We ran r2SCAN on rescaled PBEsol geometries on cleavage along a (0001) plane doped with Be at Co sites in Co (cobalt) (P6₃/mmc) (4.78 Be per nm² or 1 per 4 primitive cells of the plane, neutral cell, cut between atomic planes 1.98 Å apart) (remark: not checked against measurements) and found that its change in the rigid work of separation per Be atom (from the pure crystal's) is -0.19 eV, its peak traction (in rigid separation, estimated at PBEsol's peak opening) is 33.5 GPa and its relative change in the peak traction (from the pure crystal's, estimated at PBEsol's peak opening) is -3.5 %.
When cleavage along a (101̄0) plane doped with Be at Al sites in AlN (aluminum nitride) (P6₃mc) (wurtzite structure, 1.62 Be per nm² or 1 per 4 primitive cells of the plane, neutral cell, cut between atomic planes 1.79 Å apart, with Al and N outermost on both sides) is calculated with PBEsol on rescaled r2SCAN geometries (remark: not checked against measurements), the change in the rigid work of separation per Be atom (from the pure crystal's) is -0.70 eV, the peak traction (in rigid separation, estimated at r2SCAN's peak opening) is 41.3 GPa and the relative change in the peak traction (from the pure crystal's, estimated at r2SCAN's peak opening) is -2.0 %.